Calculated properties

[PBEsol+D3(BJ)-ATM] KNa2P (potassium sodium phosphide) [Pmmn, orthorhombic], (010) slab, 12.8 Å film: VBM depth below vacuum = 2.65 eV
[DFT-PBEsol] PbSnS2 (lead tin sulfide) [C2/m, monoclinic], (010) slab, 6.2 Å film: VBM depth below vacuum = 4.09 eV
[HSE12s] Na2TiO3 [C2/c], (001) surface, 7.5 Å film: VBM depth below vacuum = 6.26 eV
[r2SCAN+D4] GaBNP (11-20) surface [P3m1, trigonal], 9.5 Å film: VBM depth below vacuum = 5.20 eV
[TPSS] epsilon-In2S3 (11-20) surface, 13.1 Å film: VBM depth below vacuum = 6.24 eV
[DFT (LDA)] Y2CBr2 [R-3m, rhombohedral], sheet, 3 layers: VBM depth below vacuum = 5.89 eV
[DFT-HSE06] gamma-TeO2 [P212121], (100) surface, 6.4 Å film: VBM depth below vacuum = 7.24 eV
[DFT-HSE06] NaVF4 (sodium vanadium fluoride) [P2_1/c, monoclinic], (001) slab, 7.3 Å film: VBM depth below vacuum = 6.34 eV